Simulation summary

Crystal  Case  Functional  Remark  Result
regular Ge-Ge bond near the interface of GeO₂ on Ge(001) after nitridation of the GeO₂, with 2 F atoms added  1.1 Å into the Ge from interface 2  TASK  one site in one model; one charge is only metastable; includes a wider rearrangement of the stack; the same calculation in HSE06 missed its lab check  (+2/0) charge transition level above the Ge VBM -0.57 eV; (+1/0) charge transition level above the Ge VBM -1.41 eV; (0/-2) charge transition level above the Ge VBM 0.97 eV
germanium vacancy close to the Ge(001)/Al₂O₃ interface  3.3 Å into the Ge from interface 1, the upper (001) face of Ge against Al2O3, at a site bonded to 4 Ge  HISS  one site in one model; the defect moves or rebonds away from this site; its rebonding leaves an atom further out short of a bond; not converged with the cell's size; a charge may be bound only by the small cell; the same calculation in HSE06 missed its lab check  (-1/-2) charge transition level above the Ge VBM 0.79 eV
missing O atom near the interface of a SiO₂ film on Ge(001)  0.4 Å into the Ge from interface 2, at a site bonded to 2 Ge  HISS  one site in one model; one charge is only metastable; the same calculation in HSE06 missed its lab check  (0/-1) charge transition level above the Ge VBM 2.15 eV; (0/-2) charge transition level above the Ge VBM 1.46 eV
H_i close to the Ge(001)–HfO₂ boundary  0.2 Å into the amorphous HfO2 from interface 1, the upper (001) face of Ge against HfO2, bonded to 1 O at charge +1, bonded to 1 O at charge -1  TASK  one site in one model; includes a wider rearrangement of the stack; the H stays a proton, with its electrons on the stack's own atoms; not converged with the cell's size; the same calculation in HSE06 missed its lab check  (+1/-1) charge transition level above the Ge VBM 0.61 eV